Computed values

| Formula | Symmetry | Method | Result | measured |
|---|---|---|---|---|
| BaZrN2 | P4/nmm | r²SCAN | net moment 0.00 μB per atom | - |
| orthorhombic AsTeO4Br | Pmn2_1 | r²SCAN+rVV10 | energy of formation -1.02 eV per atom | - |
| orthorhombic chromium sesquisulfide (Cr2S3) | Pbcn | r²SCAN+rVV10 | energy of formation -1.02 eV per atom | Cr2S3 (phase not stated): formation enthalpy = -110 kcal/mol (298 K) |
| Ag3HSe2O8 | P-1 | HSE06 | theoretical band gap 2.65 eV | - |